Computed values

ωB97X-D3(BJ) predicts that the gas-phase protolysis ScCp3 + CH3OH → Sc(CH3O)Cp2 + CpH has a ΔS of reaction at 1 bar and 298 K of 39.7 J/(mol K) and a reaction zero-point energy change ΔE_ZPE of -5.6 kJ/mol.
r²SCAN on r²SCAN+rVV10 geometries gives the reaction W-O + HBr → W-Br + H-O of one molecule with one W-O bond in glassy WO₃ (lowest value found among bonds of this type) (remark: barely checked against measurements; a learned potential made the glass; its cells are open ones, with large voids; probably about 0.2 eV too low, to judge by coupled cluster on molecules; the search is unsure in glasses with a metal; the molecule may have easier ways to react; the attacked bond doesn't fully break) an E(TS) − E(free molecule) − E(empty glass) of 0.02 eV.
HSE06 predicts that niobium at the aluminum position in sapphire (Al₂O₃) (charge 0, spin 1, about C3 symmetry, nucleus: Al with 6 O at 1.84 to 1.97 Å, 2.86 Å from the atom with the most spin, mean of 3 alike) (remark: the isotropic part lacks core polarization) has a principal ²⁷Al hyperfine coupling of smallest magnitude of 0.80 MHz, an intermediate-magnitude principal component of A(²⁷Al) of 0.88 MHz and a largest-magnitude principal value of the ²⁷Al hyperfine tensor of 2.96 MHz.
ωB97M-V/SMD//B3LYP-D4 predicts that F⁻-induced scission of the Si-Br bond of the halogen-etched Si model cluster Si(SiH₃)₃-Br in water (cluster-continuum, 1 added explicit waters, etchant at 1 M, addition–elimination via an adduct) (remark: this method missed its lab check; rough, as its top isn't a saddle; with so few waters the barrier may be far off) has a gas-phase electronic energy component of the Gibbs free energy of activation at 25 °C of -132.4 kJ/mol, a continuum solvation contribution to the Gibbs energy of activation at 25 °C of 106.3 kJ/mol, a ΔZPVE term in ΔG‡ (25 °C) of 6.8 kJ/mol, a thermal enthalpy contribution to the Gibbs free energy of activation at 25 °C of 2.8 kJ/mol and a ΔG‡ − ΔH‡ at 25 °C (entropic term, −TΔS‡) of 37.6 kJ/mol.